| compound | space group | system | functional | calculated VBM–CBM gap [eV] |
|---|---|---|---|---|
| VRh2Cu | Ama2 | on the lattice of VRh2Pt | r2SCAN+D3(BJ)-ATM+SOC | 0.00 |